With HSE06@PBE, we obtain for LiNbO3-type TaLiO3 a computed minimum direct energy gap of 5.653 eV. Measurements on it find a smallest direct gap of 4.9 eV (298 K).